Simulation summary

InO (space group I4/mmm), (001) surface, ending in In over 2 O, from the bulk band edges by r²SCAN → ionization potential 5.4 eV
TaBiSrO₆(0001) slab (space group P3̄1c), outermost layer half a layer of Sr, subsurface 3 O, from the bulk band edges by HSE06 → ionization potential 6.4 eV
K₂NaN₃H₆(100) slab (space group P4₂/m), outermost layer 2 H, subsurface 2 H, 2 N, 2 H, NaN (out of NaNH₂) and 4 K, from the bulk band edges by HSE06 → ionization potential 5.6 eV
CaGeO3 wollastonite (space group P-1), (001) surface, ending in O over Ca and GeO, from the bulk band edges by r²SCAN → ionization potential 6.6 eV
Al₁₀Ge₂O₁₉(010) slab (space group Cmc2₁), outermost layer AlO₂, subsurface Al, from the bulk band edges by HSE06 → ionization potential 8.7 eV
FeNa₂KO₃(100) slab (space group Pnma), outermost layer half a layer of Na₄O₂, subsurface KFeO, from the bulk band edges by r²SCAN+U → ionization potential 3.3 eV
ordered Cd₀.₅Zn₀.₅S(001) slab (space group I4̄2d), outermost layer Cd (out of CdZn), subsurface 2 S, from the bulk band edges by r²SCAN → ionization potential 5.6 eV
UCaLiF₈(101) slab (space group I4̄), outermost layer Li, subsurface F, from the bulk band edges by HSE06 → ionization potential 7.4 eV